Calculated properties

r2SCAN+rVV10 with HSE06 band edges run on Ag (111) bonded to rutile-structured GeO2 (100) finished: n-SBH = -0.26 eV
r2SCAN+rVV10 with HSE06 band edges run on PtSi (101)/SnS (100) interface (remark: this method failed a lab check: a barrier's change between two metals on one substrate) finished: n-SBH = 0.71 eV, p-SBH = 0.52 eV
r2SCAN+rVV10 with HSE06 band edges run on PdBi2/monolayer HfSe2 junction (remark: this method failed a lab check: a barrier's change between two contacts, against spectra) finished: n-SBH = 0.204 eV, p-SBH = 0.932 eV
r2SCAN+rVV10 with HSE06 band edges run on HfH2 (101)/In2Ge2O7 (111) interface (remark: this method failed a lab check: a barrier's change between two metals on one substrate) finished: n-SBH = 0.06 eV, p-SBH = 3.81 eV
r2SCAN+rVV10 with HSE06 band edges run on Zn (0001) bonded to polar orthorhombic hafnia-structured ZrO2 (210) finished: n-SBH = 1.60 eV
r2SCAN with HSE06 band edges run on NiSi/InAs (110) (remark: this method failed a lab check: a barrier's change between two contacts on one III–V crystal; this method failed a lab check: a barrier's change between two nitrides or other such compounds on Si or Ge) finished: n-SBH = -0.47 eV, p-SBH = 0.72 eV
r2SCAN with HSE06 band edges run on In/InGaP2 (001) (remark: this method failed a lab check: a barrier's change between two contacts on one III–V crystal; this method failed a lab check: a barrier's change between two nitrides or other such compounds on Si or Ge) finished: n-SBH = 0.94 eV, p-SBH = 0.79 eV
r2SCAN+rVV10 with HSE06 band edges run on AuZn (100)/ZnPdF6 (12-32) interface (remark: this method failed a lab check: a barrier's change between two metals on one substrate) finished: n-SBH = 0.57 eV, p-SBH = 3.33 eV
r2SCAN with HSE06 band edges run on Ti5Sn3/GaN (000-1) (remark: this method failed its lab check) finished: n-SBH = 0.75 eV, p-SBH = 2.41 eV
r2SCAN with hybrid band edges run on monolayer MoS2/Ti0.8La0.2O1.9 interface (remark: a learned potential made the glass; this method failed its lab check) finished: conduction band offset of Ti0.8La0.2O1.9 with respect to MoS2 = 1.113 eV, valence band offset of MoS2 with respect to Ti0.8La0.2O1.9 = 1.63 eV
r2SCAN+rVV10 with HSE06 band edges run on Al (111)/monolayer PdSe2 junction (remark: the sheet didn't stay whole; this method failed a lab check: a barrier's change between two contacts, against spectra) finished: n-SBH = 0.87 eV, p-SBH = 1.375 eV
r2SCAN with HSE06 band edges run on TaC/O-terminated diamond (001) (remark: this method failed its lab check) finished: n-SBH = 3.06 eV, p-SBH = 2.24 eV